Computed values

Si3C2Ge (I-4m2), ε_biax = -1.5% in the (001) plane
functional: PET-OMAD-S (machine-learned potential)
average volume per atom: 13.0 Å³/atom

Li-Cd compound LiCd7 (P-6m2)
functional: MACE-MPA-0 (machine-learned potential)
bulk modulus: 34 GPa